{"formula": "rhombohedral BiKSe2", "sg": "R3m", "case": "at 1.5 gigapascals", "xc": "r²SCAN", "lowest optical phonon at the zone centre (negative if imaginary) [cm⁻¹]": 64.32, "mean electronic relative permittivity": 8.156, "long-wavelength refractive index (mean over directions)": 2.856}
{"formula": "monoclinic TiNi", "sg": "P2_1/m", "case": "+2% strain applied along the [100] axis", "xc": "r²SCAN", "theoretical band gap [eV]": 0.00, "expt.": "unstrained TiNi (martensite, P21/m): band gap 0 eV (metallic, no gap)"}